Computed values

Within one-shot HSE06 on r2SCAN+rVV10 orbitals and geometries, a free-standing (0001) film of 7 cation layers cut from wurtzite (P63mc) AlN (2×2 cell, with 3 × (OH⁻ added on the positive face and H⁺ added on the negative face), doped with 1 Y for Al per 33 Å² cell, dopants in the middle layers) (remark: not checked against measurements) is found to have a solution energy (taking up rock-salt YN and giving off wurtzite AlN) of 2.606 eV per Y.
Within r2SCAN on r2SCAN+rVV10 geometries, a free-standing (001) film of 6 cation layers cut from monoclinic (P21/c) Hf0.5Zr0.5O2 (Hf and Zr in alternate planes, 2×1 cell, bare, doped with 1 Y for Hf and 1 interstitial H per 53 Å² cell, dopants in the middle layers) (remark: not checked against measurements) is found to have an Y incorporation energy (sources: bixbyite Y2O3 and H2O, sink: monoclinic HfO2) of 0.082 eV per Y.
Within r2SCAN+rVV10, an m-HfO2 (-111) slab in vacuum (P21/c, 6 cation layers) (adsorbate-free, 2 Y substituted for Hf and 1 O removed per 44 Å² cell, Y one cation layer below the outermost) (remark: not checked against measurements; includes a move of the O vacancy to the surface) is found to have an E_sol (from bixbyite Y2O3, releasing m-HfO2) of 0.283 eV per Y and a Δ(E_vac,near − E_vac,far) on doping (faces near to and far from the dopants) of -0.84 eV.
a free-standing wurtzite (P6_3mc) GaN(10-10) slab with 6 cation layers (2×1 cell with bare faces: 1 Y substituted for Ga, 33 Å² cell, dopants in the central layers) was studied in r2SCAN on r2SCAN+rVV10 geometries (remark: not checked against measurements), where its solution energy (taking up rock-salt YN and giving off wurtzite GaN) equals 1.449 eV per Y and its size of the change in the vacuum-level discontinuity caused by doping equals 0.20 eV.
Within r2SCAN+rVV10, a polar o-phase (Pca21) ZrO2 (001) film with 6 layers of metal ions and vacuum on both sides (c as the polar axis, (1×2) cell, adsorbates: 2 OH⁻ (positive face) and 2 H⁺ (negative face), defects per 53 Å² cell: 2 Y_Zr and 1 V_O, dopant site: outermost cation layer at the negative polar face) (remark: not checked against measurements; includes a lasting rearrangement of the host) is found to have an E_sol (from bixbyite Y2O3, releasing m-ZrO2) of -0.312 eV per Y.